Task: estimate the MACE-MPA-0 (machine-learned potential) result for RuPdSi4 (R-3m) (+1% biaxial strain in the (0001) plane, other dimensions held) (remark: doubtful: it relaxed to a cell whose proportions differ from the given one's by over 8%).
Answer: elastic strain energy 3.119 meV/atom and half-trace of the in-plane stress tensor (compression negative) 3.093 GPa

Q: What does r2SCAN meta-GGA give for Hf3C2N (C2/m) (+1.5% biaxial strain in the (010) plane)?
A: The DOS within ~0.4 eV of EF is 0.180 states/eV per atom, the elastic strain energy is 9.892 meV/atom and the half-trace of the in-plane stress tensor (compression negative) is 8.675 GPa.

Q: What does DFT (PBE) give for SnGe (Cm)?
A: The atomic volume is 24 Å³/atom.

Task: estimate the PBE0 result for CsKMnF6 (F-43m).
Answer: calculated energy band gap 6.2 eV